Simulation summary

## rhombohedral Ca3WO6 [R-3]
r²SCAN+rVV10 results
net magnetization: 0.00 μB/atom

## Sr2MnSi2O7 [P-421m]
r²SCAN+U results
net magnetization: 0.00 μB/atom

## HfTi2N3 [Immm]
r2SCAN meta-GGA results
net magnetization: 0.00 μB/atom

## monoclinic GaTi4O3 [Cm]
r2SCAN meta-GGA results
remark: the magnetic order is undecided
net magnetization: 0.13 μB/atom

## rhombohedral KB4O6 [R-3]
r2SCAN meta-GGA results
net magnetization: 0.00 μB/atom

## SrCaTeSe [P63mc]
r²SCAN+rVV10 results
net magnetization: 0.00 μB/atom

## orthorhombic HgSn15S16 [Cmc2_1]
r²SCAN+rVV10 results
net magnetization: 0.00 μB/atom

## InSb3Te6 [P21/m]
HSE06+D3 results
net magnetization: 0.00 μB/atom

## Cu16In8Al7ReS32 [P-4]
HSE06 hybrid DFT results
net magnetization: 0.00 μB/atom

## Ba2SrB2N4 [Fd-3m]
r2SCAN meta-GGA results
net magnetization: 0.00 μB/atom

## orthorhombic Sn2GeO6 [Pbcn]
r²SCAN+rVV10 results
net magnetization: 0.00 μB/atom

## BiSbS3 [Pnma]
HSE06+D3 results
net magnetization: 0.00 μB/atom

## cubic TaW3 [Pm-3n]
r2SCAN meta-GGA results
net magnetization: 0.00 μB/atom

## monoclinic Li2MgB4C4 [C2/m]
r²SCAN+rVV10 results
net magnetization: 0.00 μB/atom

## rhombohedral TiV2Tc2 [R-3m]
r2SCAN meta-GGA results
net magnetization: 0.00 μB/atom

## monoclinic Li2In2W3TeO16 [P2]
r2SCAN meta-GGA results
net magnetization: 0.00 μB/atom

## monoclinic K2Ti2O5 [C2/m]
r²SCAN+rVV10 results
net magnetization: 0.00 μB/atom

## BaSc4RuIr3 [P4/nmm]
r2SCAN meta-GGA results
net magnetization: 0.00 μB/atom

## Cd3Al2Ge3O12 garnet
r2SCAN meta-GGA results
net magnetization: 0.00 μB/atom

## tetragonal Ba3Sr9Bi4I6Br6 [P4/mmm]
HSE06 hybrid DFT results
net magnetization: 0.00 μB/atom

## trigonal YHgIO6 [P312]
r²SCAN+rVV10 results
net magnetization: 0.00 μB/atom

## monoclinic Cd4GeS6 [Cc]
HSE06 hybrid DFT results
net magnetization: 0.00 μB/atom

## Li2CdCl4 [Fd-3m]
r²SCAN+rVV10 results
net magnetization: 0.00 μB/atom

## rhombohedral CsY3Hf2Zr2N8 [R-3m]
r²SCAN+rVV10 results
net magnetization: 0.00 μB/atom

## GaTi4VO12 [Pmma]
r²SCAN+rVV10 results
net magnetization: 0.00 μB/atom

## rhombohedral SrZr(BO3)2 [R-3]
r2SCAN meta-GGA results
net magnetization: 0.00 μB/atom

## HfMoSi2N5 [R3m]
r2SCAN meta-GGA results
net magnetization: 0.00 μB/atom

## triclinic CdIn32Sn8S31 [P1]
HSEsol results
net magnetization: 0.00 μB/atom

## monoclinic CaP2O6 [C2/c]
r²SCAN+rVV10 results
net magnetization: 0.00 μB/atom

## rhombohedral TiW4C5 [R-3m]
r2SCAN meta-GGA results
net magnetization: 0.00 μB/atom

## tetragonal TaSiP [P4/nmm]
r2SCAN meta-GGA results
net magnetization: 0.00 μB/atom

## orthorhombic Nb2InB3 [Cmmm]
r2SCAN meta-GGA results
net magnetization: 0.00 μB/atom